{"compound": "native copper oxide, modeled as Cu2O(100) with 5.6 bridging OH groups per nm², versus amorphous SiO2 with 4.1 OH groups per nm²", "system": "initial uptake of (2,4-dimethylpentadienyl)(ethylcyclopentadienyl)ruthenium with no inhibitor, precursor at 10 Pa", "method": "transition-state theory on rev-vdW-DF2//r2SCAN+rVV10 (no better than guessing on published processes)", "remark": "this method missed its lab check on sticking probabilities; first steps on ideal surfaces, not a film's selectivity; one patch of a glass that a learned potential made; the slab has a lower form; this approach missed its lab check on selectivity; uptake on SiO2 is rough; uptake on oxidised Cu may be too low", "log10 of the uptake rate on oxidised Cu over that on SiO2 (250 °C)": -1.6, "log10 of the uptake rate on oxidised Cu over that on SiO2 (350 °C)": -2.4}